First-principles data

| Compound | Case | Method | Remark | Result |
|---|---|---|---|---|
| a free-standing (10-10) film of 4 cation layers cut from hexagonal (P-3m1) La2O3 | indexed on a 3.9 × 3.9 × 6.1 Å cell, 2×1 cell, with 5 H2O taken up on each face per 48 Å² cell | r2SCAN+rVV10 | not checked against measurements; sensitive to the arrangement of H; the k-mesh can miss a band edge | bulk-referenced electron affinity (average of the two surfaces) 1.28 eV |
| slab model of the antipolar orthorhombic Pbca Hf0.5Zr0.5O2 (100) surface (free-standing, 6 cation layers) | indexed on a 10.0 × 5.2 × 5.1 Å cell, Hf and Zr in alternate planes, with 2 HCl taken up on each face per 27 Å² cell | HSE06 on r2SCAN+rVV10 geometries | not checked against measurements; sensitive to the arrangement of H; the k-mesh can miss a band edge | bulk-referenced electron affinity (average of the two surfaces) 4.03 eV |
| polar o-phase (Pca21) ZrO2 (011) film with 4 layers of metal ions and vacuum on both sides | polar axis c, with 3 H2O taken up on each face and 1 × (H⁺ taken off on the positive face and H⁺ added on the negative face) per 38 Å² cell | HSE06 on r2SCAN+rVV10 geometries | not checked against measurements; some molecules are loosely bound and turn easily; sensitive to the arrangement of H; the k-mesh can miss a band edge | χ (P⁺ surface) 1.16 eV |
| unsupported (100) nanosheet of 6 cation layers taken from the Pbcn polymorph of GeO2 (isostructural with α-PbO2) | indexed on a 4.3 × 5.3 × 4.8 Å cell, with 1 HF taken up on each face per 25 Å² cell | one-shot HSE06 on r2SCAN+rVV10 orbitals and geometries | not checked against measurements; sensitive to the arrangement of H; the k-mesh can miss a band edge | bulk-referenced electron affinity (average of the two surfaces) 6.00 eV |
| free-standing rutile (P42/mnm) TiO2(101) slab with 6 cation layers | 2×1 cell, with 1 × (O replaced by 2 Cl) on each face per 50 Å² cell | one-shot HSE06 on r2SCAN+rVV10 orbitals and geometries | not checked against measurements; one-shot gaps come out too wide in this compound; the k-mesh can miss a band edge | mean electron affinity of the two faces 4.88 eV; computed bandgap energy (counting any surface states) 3.9 eV |
| polar o-phase (Pca21) HfO2 (011) film with 8 layers of metal ions and vacuum on both sides | polar axis c, with 3 × (O replaced by NH) on each face per 37 Å² cell | one-shot HSE06 on r2SCAN+rVV10 orbitals and geometries | not checked against measurements; it may have no barrier to the lower form; sensitive to the arrangement of H; only metastable; the k-mesh can miss a band edge | electron affinity (EA) based on the bulk conduction band edge, on the face with negative polarisation charge 0.27 eV |